[r2SCAN+rVV10] Ni2SiTe4 (P3m1): density = 6.44 g cm⁻³, ΔE vs. competing phases = 154 meV atom⁻¹, cohesive energy = 3.61 eV atom⁻¹, total DOS at the Fermi energy = 0.43 per eV per atom